Calculated properties

We ran PET-OMAD-S+D3(BJ) (machine-learned potential) on rhombohedral Cd3Hg2Se4Te (space group R3m, #160) and found that its bulk modulus is 53 GPa. We ran hybrid DFT (HSE06) on cubic PbTiO3 (space group Pm-3m, #221) and found that its computed energy band gap is 2.7 eV. We ran SevenNet-0 (machine-learned potential) on monoclinic CuCoP2O7 (space group C2, #5) (remark: without LO-TO splitting) and found that its highest-frequency Γ mode without LO–TO splitting is 1012 1/cm. When tetragonal ZnAl2Se2S2 (space group P-4, #81) is calculated with DFT (r2SCAN), the CBM effective mass is 0.30 m0. We ran DFT (r2SCAN) on ZrSi5CGe5 (space group P3m1) and found that its mean density of states in a window of roughly ±0.4 eV centred on EF is 0.387 states/eV per atom. We ran PET-OMat-S (machine-learned potential) on rhombohedral Co4FeVS8 (space group R3m, #160) (remark: without LO-TO splitting) and found that its highest-frequency Γ mode without LO–TO splitting is 492 1/cm. When cubic IrGe2 (space group Fm-3m, #225) is calculated with DFT (r2SCAN), the enthalpy of formation is -0.2 eV/atom. When tetragonal MnCo3Al2Ga2 (space group P4/mmm, #123) (P4/mmm ordering, 17% unlike pairs) is calculated with DFT (PBEsol), the computed energy band gap is 0.0 eV. We ran HISS on rhombohedral Y4SeS2 (space group R-3m, #166) and found that its computed energy band gap is 0.0 eV. When rhombohedral Mg2Cd3Se3Te2 (space group R3m, #160) (-4.5% (10-10) biaxial strain) is calculated with DFT (PBEsol), the cell volume per atom is 29 Å^3/atom. We ran DFT (PBEsol) on GeSi5 (space group P-3m1) (-1% uniaxial strain along [0001]) (remark: without LO-TO splitting) and found that its highest-frequency Γ mode without LO–TO splitting is 508 1/cm. When orthorhombic CuC2N3 (space group Cmcm, #63) (-1% axial strain in the [001] direction) is calculated with HSE06+D3, the computed minimum direct band gap is 4.156 eV. We ran PET-MAD-S 1.6 (machine-learned potential) on TlKIn2O2 (space group Cm) (at 2 GPa) and found that its cell volume per atom is 21 Å^3/atom. We ran LAK on La2Mo2C3 (space group C2/m) (remark: doubtful: the average over energy may be far from the value at the Fermi level itself, and can even change the other way) and found that its mean density of states in a window of roughly ±0.2 eV centred on EF is 0.373 states/eV per atom. We ran DFT (PBEsol) on trigonal TiGe2O6 (space group P-31m, #162) and found that its enthalpy of formation is -2.2 eV/atom. We ran DFT (r2SCAN) on tetragonal Hf6Zn4InPb (space group I4/mmm, #139) (+2% (001) biaxial strain) (remark: doubtful) and found that its E(ε) − E(0) is 6.028 meV atom⁻¹.